{"formula": "trigonal TaH (tantalum monohydride)", "sg": "P3_121, no. 152", "xc": "GGA-PBEsol", "volume [Å³ per atom]": 10.0}